NiPdAg2O4 (P2/m), +2% biaxial strain in the (001) plane / PET-MAD-S 1.6 (machine-learned potential) / volume: 12.8 Å³ per atom
HgGa4As4Se (R3m) / PET-MAD-S 1.6 (machine-learned potential) / lowest optical phonon at the zone centre (negative if imaginary): 24.56 cm⁻¹ / mean lattice thermal conductivity at 300 K: 5.466 W/(m K) / lattice thermal conductivity across the c axis at 300 K: 7.119 W/(m K) / lattice thermal conductivity along the c axis at 300 K: 2.161 W/(m K) / mean lattice thermal conductivity at 300 K with a single isotope of each element: 5.550 W/(m K)